## F at the Σ5 (210)[001] symmetric tilt grain boundary in fcc Au, one solute atom per 0.76 nm²
r2SCAN results
remark: not checked against measurements
surface segregation energy from a substitutional site in bulk Au, solute at its most stable site on either fracture surface (negative if bound): -1.15 eV